Calculated properties

Calculations on rhombohedral tetraaluminium tricarbide (+3.6% shear strain between [0001] and [11-20]) with PBEsol0 yield a lowest zone-center optical phonon frequency (negative if imaginary) of 172.5 cm^-1.
With DFT (PBEsol), we obtain for Ir₃Zn [P6̄m2] a lowest zone-center optical phonon frequency (negative if imaginary) of 72.96 cm^-1.
Calculations on LiCuGa₂Se₄ [I4̄2m] with DFT (r2SCAN) yield a lowest zone-center optical phonon frequency (negative if imaginary) of 71.07 cm^-1.
With SevenNet-0 (machine-learned potential), we obtain for Ti3Si4C7 [R3m] a lowest zone-center optical phonon frequency (negative if imaginary) of 45.21 cm^-1.